First-principles data

## Ag1 Hg2 In1 S3 Se1 in Cm
DFT (LDA) results
remark: doubtful: it includes the strain energy of another functional's geometry
ΔH$_{mix}$ relative to AgHg$_2$InS$_4$ (I-42m) and AgHg$_2$InSe$_4$ (I-42m): 1.423 meV per atom

## Ag1 Hg2 In1 S1 Se3 in Cm
hybrid DFT (HSE06) results
remark: doubtful: it includes the strain energy of another functional's geometry
ΔH$_{mix}$ relative to AgHg$_2$InS$_4$ (I-42m) and AgHg$_2$InSe$_4$ (I-42m): 2.420 meV per atom